First-principles data

crystal	symmetry	system	functional	remark	result
Fe5Co4Pd	P4/m	-	EAM (force field)	-	volume 11.7 Å³ per atom
ScTeSe	Cmcm, #63	(010) surface plane, d_slab = 7.2 Å	hybrid DFT (HSE06)	-	calculated E_gap 0.00 eV
CaMg2V2O8	R3m	-	DFT (r2SCAN)	-	median optical transition energy 7.277 eV
LaAg3Zn2	P6/mmm, #191	neutral Ag vacancy defect (Vac_Ag), 36 atoms per supercell	r2SCAN+SOC	-	N(E) within ~0.4 eV of E_F 0.545 states/eV per atom
Sc3Bi2Se	C2/m, #12	P dopant on a Se site (P_Se), 1/6 substitution	hybrid DFT (HSE06)	-	N(E) within ~0.4 eV of E_F 0.322 states/eV per atom
AgIn5S4Se4	P-42m, #111	-	r2SCAN+D3(BJ)-ATM	-	calculated widest gap in the density of states around E_F 0.676 eV; calculated HOMO-LUMO gap 0.676 eV
Cs2CuAs	Cmcm, #63	-	DFT (PBEsol)	-	volume 33.4 Å³ per atom
BiTaO4	P-1, #2	Sb dopant on a Bi site (Sb_Bi) (site 2 of 2), 1/4 substitution	SevenNet-l3i5+D3(BJ) (machine-learned potential)	-	ΔE_sub 0.41 eV
V2Ru	Cmcm, #63	(001) surface plane, d_slab = 4.2 Å	DFT (r2SCAN)	-	calculated E_gap 0.00 eV
HfNiGa	P-62m, #189	(10-10) surface plane, d_slab = 11.8 Å	hybrid DFT (HSE06)	-	calculated E_gap 0.00 eV
AuI	C2/m, #12	freestanding sheet, 4 ML	sX-LDA	-	calculated min. direct gap 2.282 eV
BaBrI	P-62m	-	DFT (PBEsol)	-	formation energy -2.25 eV/atom
Ba2PdSe	R-3m, #166	(11-20) surface plane, d_slab = 9.1 Å	mBEEF	-	electron affinity (EA) 2.32 eV
TaMo3Se7Cl	Amm2	close pair	DFT (r2SCAN)	doubtful: it includes the strain energy of another functional's geometry	binding energy E_b of the defect pair (negative for attraction) 0.240 eV
SrTa4O11	P6322, #182	Sb dopant on a Ta site (Sb_Ta) (site 1 of 2), 1/8 substitution	DFT (PBEsol)	-	ΔE_sub 5.26 eV
Ba2Sr2Ca3	P-1	(100) surface, 7.7 Å film	DFT (r2SCAN)	-	workfunction 2.49 eV
BaCaAsF	-	(101) film, about 8 Å thick (on the ordered crystal's own axes), with Cd for the outermost Ca	DFT (PBEsol)	-	average nearest-neighbor distance 2.656 angstrom; height difference Δz between the highest and lowest atoms 7.483 angstrom; nearest-neighbour separation between a substitutional atom and the host film 2.722 angstrom
WGeAs	C2/m, #12	(110) surface plane, d_slab = 12.1 Å	hybrid DFT (HSE06)	-	calculated E_gap 0.00 eV
Mg3La2Zn3	R3m	(11-20) surface, 7.5 Å film	hybrid DFT (HSE06)	doubtful: it includes the strain energy of another functional's geometry	E_surf 0.95 J m-2
Sc4NiCu3	P4/mmm, #123	-	PET-OMat-S (machine-learned potential)	without LO-TO splitting	highest phonon wavenumber at q = 0 (without LO–TO splitting) 243 cm-1
BaGdCl5	C2/c	neutral Cl vacancy (site 1 of 3), 28-atom cell	hybrid DFT (HSE06)	-	calculated widest gap in the density of states around E_F 4.895 eV; calculated HOMO-LUMO gap 0.192 eV; M_tot per cell 29 Bohr magnetons; maximum spin magnetic moment on a single atom 7.147 Bohr magnetons
MgPdNiO4	Imma	Pt substituting for Pd, 1 in 4	BLYP	-	N(E) within ~0.4 eV of E_F 0.317 states/eV per atom; spin polarization near E_F 26.64 %; M_tot per cell 7.56 Bohr magnetons; maximum spin magnetic moment on a single atom 1.469 Bohr magnetons
NbMoSe4	C2/m, #12	-	DFT (r2SCAN)	-	N(E) within ~0.4 eV of E_F 0.513 states/eV per atom
SrCuO6I	P312, #149	-	SevenNet-l3i5 (machine-learned potential)	-	VRH shear modulus G 36.06 GPa; modulus of elasticity (Hill average) 94.31 GPa; elastic stiffness c11 165.0 GPa; elastic stiffness c12 83.42 GPa; elastic stiffness c13 44.78 GPa; elastic stiffness c33 99.98 GPa
Ba2AgSbO6	I4/m	-	DFT (PBEsol)	-	calculated E_gap 0.88 eV
TaMo2Si2C5	P3m1	neutral Li interstitial, 40-atom cell	DFT (r2SCAN)	-	max. displacement of host atoms 0.679 angstrom
BiBO3	P21/c, #14	Sb dopant on a Bi site (Sb_Bi), 1/8 substitution	MACE-MPA-0 (machine-learned potential)	-	ΔE_sub 0.16 eV
CuSeO4	C2/c	neutral Cu vacancy, 36-atom cell	DFT (r2SCAN)	-	M_tot per cell 3 Bohr magnetons; maximum spin magnetic moment on a single atom 0.682 Bohr magnetons
InBiO2	R-3m, #166	-	r2SCAN+D3(BJ)-ATM	-	formation energy -1.39 eV/atom
In2SnSe	I-42d, #122	-	DFT (LDA)	doubtful: it includes the strain energy of another functional's geometry	formation energy -0.17 eV/atom
CaLa2Ni4Ga2	C2/m, #12	-	BEEF-vdW	-	N(E) within ~0.4 eV of E_F 0.665 states/eV per atom
SrAuBi2	P4/nmm, #129	(100) surface plane, d_slab = 4.7 Å	DFT (r2SCAN)	-	workfunction 3.78 eV